Computed values

1. Be5Te3Se2 (I-4m2): Boltzmann equation in r2SCAN+rVV10 fractional contribution of intermode tunnelling to κ_ph at room temperature from the phonon Boltzmann equation in r2SCAN 0.23 %, κ_L,max/κ_L,min at room temperature (r2SCAN, BTE) 1.90, 300 K lattice thermal conductivity (LTC) in the lowest-κ direction from r2SCAN Boltzmann transport calculations 23.38 W/mK, ⟨Γ/ω⟩ (phonon BTE, r2SCAN, 300 K) 0.31 %, lattice thermal conductivity (κ_xx + κ_yy + κ_zz)/3 at room temperature (r2SCAN, BTE) 37.36 W/mK
2. chalcopyrite lithium selenoindate (I-42d): derived from AMSET without the carriers' screening of phonons (r2SCAN's bands fitted to HSE06's, with spin-orbit coupling), and from the phonons' Boltzmann equation (r2SCAN) figure of merit zT at 600 K and optimal hole doping, with κ_l scaled from its 300 K value 0.133
3. HfW7 (P4/mmm): anisotropic Eliashberg theory in r2SCAN anisotropic Migdal–Eliashberg critical temperature T_c calculated with r²SCAN 0.0 K
4. Y2In2Se (R-3m): r2SCAN, for the best-conducting or the mean polarisation (remark: above a zero of ε1 at 5.38 eV that is too damped to count) E_pl of the lowest plasmon mode (best-conducting or average polarization) 12.23 eV
5. Bi2MgMnO6 (P21/c): DFT (r2SCAN) largest atom-resolved magnetic moment 2.47 μ_B, net magnetization 0.00 T, energy of the lowest non-ferromagnetic order relative to the ferromagnetic state -9 meV per magnetic atom
6. LiNbO3-type zinc tin trioxide (R3c): Boltzmann equation in the hybrid HSE06 proportion of lattice thermal conductivity due to interband phonon tunnelling at room temperature (Boltzmann transport, HSE06) 5.49 %, κ_L anisotropy (max/min) at room temperature from the HSE06 phonon BTE 1.16, lowest principal lattice thermal conductivity (LTC) at room temperature from an HSE06 phonon BTE calculation 7.34 W/mK, average phonon linewidth-to-frequency ratio at room temperature from the Boltzmann transport equation with HSE06 2.43 %, average lattice thermal conductivity at room temperature (HSE06) 7.7 W/mK
7. LiO5Sc4 (I4/m): isotropic Eliashberg theory in r2SCAN isotropic Eliashberg T_c 1.8 K
8. CdHg2Te3 (Imm2): r2SCAN+rVV10 net magnetization 0.00 μ_B/atom
9. BaTe4Y2 (Pnma): DFT (r2SCAN) a-axis lattice thermal conductivity at room temperature (r2SCAN, phonon BTE) 1.06 W/mK, r2SCAN lattice thermal conductivity κ_L in the b direction at room temperature from the phonon Boltzmann equation 2.53 W/mK, c-axis κ_lat at room temperature from first-principles Boltzmann transport (r²SCAN) 1.27 W/mK, MFP below which phonons contribute 50% of κ_lat at room temperature (r²SCAN, BTE) 21.1 nm, r2SCAN-BTE orientationally averaged lattice thermal conductivity at room temperature in the isotopically pure limit 1.64 W/mK, τ_4ph⁻¹/τ_tot⁻¹ for heat-carrying modes (r2SCAN-BTE, T = 300 K) 9.7 %
10. titanium(III) oxybromide (TiOBr) (Pmmn): r2SCAN+D4 formation enthalpy -2.42 eV/atom
11. scheelite-type yttrium vanadate, temperature: 300, grain: 20, mass of: Y, mass: 175.0: Boltzmann equation in r2SCAN, with Y's mass set to 175 κ_l,avg (T = 300 K, grain size 20 nm, BTE/r2SCAN, mass of one species altered) 2.88 W/mK
12. CuO6S2Sr (C2/c): Boltzmann equation in r2SCAN+U (remark: without scattering by spins) lattice thermal conductivity anisotropy κ_max/κ_min at room temperature (r2SCAN+U) 2.21, smallest principal value of the r2SCAN+U lattice thermal conductivity tensor at room temperature 1.46 W/mK, directionally averaged κ_L at room temperature (BTE, r2SCAN+U) 2.56 W/mK